| crystal | space group | theory | average Bader volume of Ti [Å³] | average Bader volume of V [Å³] | average Bader volume of Ru [Å³] |
|---|---|---|---|---|---|
| Ti3VRu2 | P4/mmm | r²SCAN | 10.2 | 17.2 | 20.7 |